Simulation summary

| formula | space group | system | method | result |
|---|---|---|---|---|
| IrNiSi₂ | No. 31 | -1.5% biaxial strain parallel to (001) | DFT-PBEsol | average DOS within approximately ±0.2 eV of the Fermi level 0.170 states/eV per atom; strain-induced change in total energy 6.957 meV per atom; avg. in-plane stress (+ = tension) -5.670 GPa |
| GeGa2Se2Te2 | I-4m2 | - | DFT-PBE | average DOS within approximately ±0.2 eV of the Fermi level 0.426 states/eV per atom |